Q: What does HSE06 on r2SCAN geometries give for an O atom (bonded to 1 In, 1 Ga and 2 Zn; 3.61 Å from the defect) at interstitial H (charge +1; as a hydroxyl; nearest metals Ga at 2.5 Å, Zn at 2.7 Å, In at 2.9 Å, Ga at 3.0 Å and In at 3.0 Å) in amorphous InGaZnO4 of low density (5.24 g/cm³) (remark: such values missed their lab check; a learned potential made the glass)?
A: The C_Q(¹⁷O) is -3.65 MHz.